{"formula": "orthorhombic Zr2SrBaO6", "sg": "#44", "case": "biaxially strained by -3% in the (010) plane, cell otherwise fixed", "xc": "PBEsol", "mean electron effective mass [m_e]": 0.69}
{"formula": "rhombohedral AgLi3Nd2", "sg": "#166", "xc": "PBEsol", "lattice constant a [Å]": 5.556, "lattice constant c [Å]": 14.88, "density [g/cm³]": 5.226, "mean distance to the nearest neighbour [Å]": 2.965, "shortest distance from Ag to its first shell of neighbours [Å]": 2.953, "longest distance from Ag to its first shell of neighbours [Å]": 3.251}
{"formula": "cubic Se", "sg": "#221", "xc": "PBE+D4", "density of states within about 0.2 eV of the Fermi level [states/eV per atom]": 0.479, "energy relative to the P3121 structure [meV/atom]": 104.4}
{"formula": "orthorhombic Mo3V", "sg": "#65", "xc": "PET-OMat-S (machine-learned potential)", "formation energy [eV/atom]": -0.07}
{"formula": "TaMnRhAl", "sg": "F-43m", "xc": "PET-OMat-S (machine-learned potential)", "longitudinal speed of sound in a polycrystal [km/s]": 5.848, "transverse speed of sound in a polycrystal [km/s]": 3.313, "elastic Debye temperature [K]": 453.4}
{"formula": "rhombohedral VTaLi2O6", "sg": "#146", "xc": "GW (G₀W₀@PBE)", "calculated band gap [eV]": 4.10}
{"formula": "monoclinic LuYSi2O7", "sg": "#5", "case": "biaxial ε∥ = -1.5%, (001) plane", "xc": "MACE-MPA-0+D3(BJ) (machine-learned potential)", "volume [Å³/atom]": 12.7}
{"formula": "HfGe3O8", "sg": "Amm2", "xc": "PBE", "calculated band gap [eV]": 1.86}